* trigonal Bi$_{2}$Sb$_{4}$SeTe$_{8}$ [P3m1, trigonal], neutral copper interstitial ($\mathrm{Cu_{i}}$), supercell size: 45 atoms, reference: pure elements: rVV10 defect formation energy 0.84 eV
* tetragonal ThOsSi$_{3}$ [I4mm, tetragonal], neutral antisite thorium on the osmium sublattice ($\mathrm{Th_{Os}}$), supercell size: 25 atoms, reference: pure elements: PET-MAD-S 1.6 (machine-learned potential) defect formation energy 4.57 eV
* ZrFe3Ge2 [P63/mmc], neutral Fe vacancy (14-fold site), 36-atom cell, from the pure elements: MACE-MPA-0 (machine-learned potential) defect formation energy 1.22 eV
* CoCl$_{3}$ (cobalt trichloride), neutral chlorine vacancy ($\mathrm{V_{Cl}}$) in a sheet, 32-atom cell, Cl-rich growth conditions: SevenNet-0 (machine-learned potential) defect formation energy 0.51 eV
* hexagonal SrCuGe [P$\bar{6}$m2, hexagonal], neutral copper vacancy ($\mathrm{V_{Cu}}$), supercell size: 24 atoms, reference: pure elements: r2SCAN+D3(BJ)-ATM+SOC (remark: doubtful) defect formation energy 0.97 eV
* orthorhombic ordered V$_{3}$W$_{0.5}$Mo$_{0.5}$ [Amm2, orthorhombic], neutral molybdenum vacancy ($\mathrm{Vac_{Mo}}$), supercell size: 32 atoms, reference: pure elements: r2SCAN defect formation energy 3.62 eV
* GaAl3Sb4 [Pm], neutral Ga vacancy, 32-atom cell, from the pure elements: r2SCAN defect formation energy 2.89 eV
* trigonal Zr$_{3}$RhGa$_{5}$ [P31m, trigonal], neutral antisite gallium on the zirconium sublattice ($\mathrm{Ga_{Zr}}$), supercell size: 27 atoms, reference: pure elements: optPBE-vdW (remark: doubtful: it includes the strain energy of another functional's geometry) defect formation energy 1.87 eV